First-principles data

Formula  Symmetry  Case  Theory  Remark  Result
ordered Si0.5Ge0.125Sn0.375  Cmm2, orthorhombic  (001) in-plane biaxial strain of +1.6%  DFT-r2SCAN  -  volume 26.0 Å3/atom
ordered HgSe0.5Te0.5  P-4m2, tetragonal  -4.5% strain along [001], no Poisson relaxation  DFT (LDA)  -  E_strained − E_unstrained 12.11 meV per atom; uniaxial stress (tension positive) -2.867 GPa
Ni2AgAl2  R-3m, rhombohedral  -  DFT-PBEsol  -  ρ 6.925 g/cc; average nearest-neighbour interatomic distance 2.486 Å; a 2.754 Å; ⟨d⟩ from the Ni site to its 12 NNs 2.603 Å
CrNbO4  Cmmm, orthorhombic  -  revPBE  doubtful: it includes the strain energy of another functional's geometry  formation energy per atom -2.11 eV per atom